{"formula": "cubic TlCl", "sg": "Fm3̄m", "case": "(001)-oriented surface, 15.8 Å thick film", "xc": "TASK", "conduction band minimum below the vacuum level [eV]": 1.2}
{"formula": "cubic Ba₂MgSeO₆", "sg": "Fm3̄m", "case": "(110)-oriented surface, 5.6 Å thick film", "xc": "r2SCAN+D4", "conduction band minimum below the vacuum level [eV]": 3.6}
{"formula": "MgBeZn2O4", "sg": "I-42m", "case": "(100) surface, 8.8 Å film", "xc": "DFT-HSE06", "conduction band minimum below the vacuum level [eV]": 5.0}
{"formula": "trigonal Pb₂SnSeTe₂", "sg": "P3m1", "case": "(112̄0)-oriented surface, 6.7 Å thick film", "xc": "MS0", "conduction band minimum below the vacuum level [eV]": 4.0}